Computed values

[SevenNet-l3i5 (machine-learned potential)] orthorhombic As2CdGe [Pmn21]: average volume per atom = 26.7 Å³/atom